Calculated properties

Within B2GP-PLYP-D3(BJ)//ωB97X-D3(BJ), the gas-phase dissociation BH3(SMe2) → BH3 + Me2S (remark: not checked against measurements) is found to have a bond dissociation energy at 0 K of 1.00 eV.
Within CCSD(T)//ωB97X-D3(BJ), the reaction AlH(CF<sub>3</sub>)(g) → AlH(g) + CF<sub>3</sub>(g) (remark: not checked against measurements) is found to have a bond dissociation energy at 0 K of 1.86 eV.
Within PBE0-D3(BJ)//ωB97X-D3(BJ), the gas-phase dissociation 4-NCC6H4NH2 → C6H6N (SMILES Nc1cc[c]cc1) + CN (parent molecule: 4-aminobenzonitrile) (remark: not checked against measurements) is found to have a bond dissociation energy at 0 K of 6.08 eV.
the gas-phase dissociation AlMe3(OH2) → AlMe2(OH2) + CH3 was studied in r²SCAN-D4//ωB97X-D3(BJ) (remark: not checked against measurements), where its bond dissociation energy at 0 K equals 3.38 eV.